DFT results

Calculations on the band of the wag of CH2 bonded to C and N (one mode per cell) at the reacting site before the step O-Hf(NEtMe)(OH)2* + H2O → O-Hf(OH)3* + HNEtMe (earlier: Hf(NEtMe)4 binds at O-H and loses NEtMe as HNEtMe, then H2O replaces the grafted group's NEtMe with OH, releasing HNEtMe (twice)) on α-cristobalite SiO2(101) with 4.9 single silanols per nm² (1.6 nm² cell) with rev-vdW-DF2 (remark: not checked against measurements) yield an IR intensity per cell with the field normal to the surface of 4.4 km/mol.